HSE run on Ag2GaAl4 in R-3m, Cd substituting for Ag, 1 in 8 finished: substitution energy = 0.50 eV
SevenNet-0 (machine-learned potential) run on L21 NbCo2Al, substitutional Pb on the Co site (PbCo), 1 out of 16 finished: substitution energy = 2.57 eV
PET-OMat-S (machine-learned potential) run on Pb6Se5 in No. 12, substitutional Bi on the Pb site (BiPb) (site 2 of 2), 1 out of 18 finished: substitution energy = 0.53 eV
r2SCAN+rVV10 run on V2Mn3CoSi2 in No. 160, substitutional Ni on the Co site (Ni_Co), 1 out of 4 finished: substitution energy = 0.48 eV
r²SCAN run on ZnTe (zinc telluride) in No. 59, substitutional Ga on the Zn site (GaZn) (site 1 of 2), 1 out of 12 (remark: doubtful: it includes the strain energy of another functional's geometry) finished: substitution energy = 1.14 eV
r²SCAN run on orthorhombic AgCNS, substitutional vanadium on the Ag site, 1 out of 8 (remark: doubtful: it includes the strain energy of another functional's geometry) finished: substitution energy = -0.13 eV
TM run on In8PAs6Sb in No. 42, substitutional Al on the In site (AlIn) (next to 2 As, 1 P and 1 Sb), 1 out of 16 (remark: doubtful: it includes the strain energy of another functional's geometry) finished: substitution energy = -0.37 eV
GGA-PBEsol run on Cd4Hg2S5Se in No. 156, substitutional Bi on the Hg site (BiHg) (next to 1 S and 3 Se), 1 out of 6 finished: substitution energy = 1.01 eV
vdW-DF2 run on W2MoVSe8 in No. 25, substitutional Nb on the W site (Nb_W) (site 2 of 2), 1 out of 4 finished: substitution energy = -1.02 eV
r2SCAN+rVV10 run on IrNi7GeSi7 in Pm, Au substituting for Ni (site 7 of 7), 1 in 14 finished: substitution energy = 1.58 eV
r²SCAN run on stannite-type Cu2ZnSiTe4, substitutional Bi on the Te site (BiTe), 1 out of 16 (remark: doubtful) finished: substitution energy = 1.28 eV
r²SCAN run on SrAg2Al5 in No. 71, substitutional Au on the Ag site (AuAg), 1 out of 8 finished: substitution energy = -1.16 eV
optB86b-vdW run on W2Fe3Al2 in No. 160, substitutional Ru on the Fe site (RuFe) (site 3 of 3), 1 out of 12 (remark: doubtful: it includes the strain energy of another functional's geometry) finished: substitution energy = 0.13 eV
LDA run on Li7TaO6 in No. 146, substitutional Se on the O site (SeO) (6-fold site), 1 out of 24 (remark: doubtful: it includes the strain energy of another functional's geometry) finished: substitution energy = 4.89 eV
r²SCAN run on BaLaTe2 in No. 166, substitutional P on the Te site (PTe), 1 out of 14 finished: substitution energy = 0.36 eV
LDA run on Zr2InSn in No. 123, substitutional Pb on the In site (PbIn), 1 out of 8 (remark: doubtful: it includes the strain energy of another functional's geometry) finished: substitution energy = 0.54 eV
r2SCAN+SOC run on Pd3In in No. 221, substitutional Lu on the In site (LuIn), 1 out of 8 finished: substitution energy = -1.87 eV
LDA run on Zr4BN2 in No. 63, substitutional C on the N site (CN), 1 out of 12 (remark: doubtful: it includes the strain energy of another functional's geometry) finished: substitution energy = 2.74 eV
r²SCAN run on bixbyite In2O3 in Ia-3, Au substituting for In (site 1 of 2), 1 in 16 finished: substitution energy = 5.59 eV
PET-OMat-S (machine-learned potential) run on Co2NiAl in P4/mmm, Sn substituting for Al, 1 in 8 finished: substitution energy = 1.30 eV
PET-OMat-S (machine-learned potential) run on CoAuSn6 in No. 148, substitutional Pt on the Au site (PtAu), 1 out of 4 finished: substitution energy = -0.51 eV
HSE run on V2P (divanadium phosphide) in No. 62, substitutional Hf on the vanadium site (Hf_V) (13-fold site), 1 out of 16 finished: substitution energy = -0.43 eV
r2SCAN+SOC run on Ga3Al5N7As in No. 8, substitutional Sn on the Ga site (SnGa) (site 1 of 3), 1 out of 6 (remark: doubtful: it includes the strain energy of another functional's geometry) finished: substitution energy = 2.60 eV
PET-OMAD-S (machine-learned potential) run on CaAg4Al6 in P-6m2, Pd substituting for Ag (9-fold site), 1 in 12 finished: substitution energy = -1.99 eV